Ga₂Te₃ (gallium(III) telluride) (Cc) by r2SCAN with the gap of HSE06, with independent particles → k (film, λ = 532 nm) 0.90, n_film(532 nm) 3.86
CaPtZn₂ intermetallic (Cmcm) by r²SCAN → K0 58 GPa
praseodymium tungsten carbide (Pr₂WC₂) (P4₂/mnm) by r²SCAN → K0 133 GPa
Cu₂S₂Se₂SiZn (C2) by HSE06 → theoretical band-gap energy 2.42 eV
KP₂SbSe₆ (P2₁) by HSE06, with r2SCAN's spin-orbit correction → theoretical absorber energy bandgap (Eg) in the photodiode 2.47 eV
zinc beryllium telluride (ZnBeTe₂) (P4̄m2) by r²SCAN → λ (r2SCAN, 0.1 holes/atom) 0.32, ω_log (r2SCAN, 0.1 holes/atom) 14.1 meV, r2SCAN superconducting transition temperature from anisotropic theory with 0.1 holes per atom 0.1 K, r2SCAN superconducting transition temperature at a doping of 0.1 holes per atom 0.1 K
zinc beryllium sulfide (Zn₃BeS₄) (R3m) by the Bethe-Salpeter equation for an X-ray absorption spectrum (on r2SCAN's bands) (remark: at one of S's 4 sites) → S K-edge XANES first-peak cross section (BSE) 0.31 Mb
(101̄0) magnetoplumbite-type calcium hexaaluminate surface by r2SCAN+rVV10 → valence band maximum below the vacuum level 5.79 eV